Simulation summary

r²SCAN gives CdS (F-43m) (in tension along [110], other stresses relaxed) a lateral strain normal to both the tensile axis and [001] at 1% elongation of 0.1 %, a lateral strain normal to both the tensile axis and [001] at 2.5% elongation of 0.2 %, a lateral strain normal to both the tensile axis and [001] at 5% elongation of 0.4 %, a lateral strain normal to both the tensile axis and [001] at 7.5% elongation of 0.8 %, a lateral strain normal to both the tensile axis and [001] at 10% elongation of 1.3 % and a lateral strain normal to both the tensile axis and [001] at 12.5% elongation of 1.8 %. r²SCAN predicts that Rh2Si (Pnma, orthorhombic) (Co2Si-type, b < a < c, uniaxial tension along [100], all other stress components relaxed) has a lateral strain normal to both the tensile axis and [010] at 1% elongation of -0.5 %, a lateral strain normal to both the tensile axis and [010] at 2.5% elongation of -1.1 %, a lateral strain normal to both the tensile axis and [010] at 5% elongation of -2.1 %, a lateral strain normal to both the tensile axis and [010] at 7.5% elongation of -3.1 %, a lateral strain normal to both the tensile axis and [010] at 10% elongation of -3.9 % and a lateral strain normal to both the tensile axis and [010] at 12.5% elongation of -4.6 %.